Simulation summary

Calculations on Nb3Cu2 in I4/mmm with r2SCAN yield a ρ of 8.61 g/cc, an E_compound − E_competing phases of 49 meV atom⁻¹, a cohesive energy of 5.36 eV/atom and a DOS at the Fermi level of 0.60 per eV per atom. Calculations on AgIn5La in P4/mmm with anisotropic Eliashberg theory in PBEsol yield a superconducting transition temperature from anisotropic Eliashberg theory of 0.7 K. Calculations on LiN in Immm with r2SCAN yield a calculated band gap Eg of 0.00 eV. Calculations on As3Y4 in I-43d with r²SCAN+D4 yield a rigidity modulus of 38 GPa and a Young's modulus of 97 GPa. Calculations on La2Mo3O12 in C2/c with r2SCAN yield a bulk modulus of 59 GPa. With Meep, on r²SCAN+rVV10, we obtain for Ca2LaZn in I4/mmm a contrast for dense lines and spaces on the mask of 93.9 % and a two-pitch best-focus delta of the mask of 12.3 nm. Calculations on Ca3O7Sn2 in Cmc21 with r²SCAN+rVV10 yield a volume per atom of 12.9 Å^3/atom. With r²SCAN+U, with HSE06's ε∞, we obtain for double perovskite CrFeLa2O6 in P21/c a wavenumber of the highest vibrational mode at the Brillouin zone center with TO–LO splitting of 694 cm⁻¹.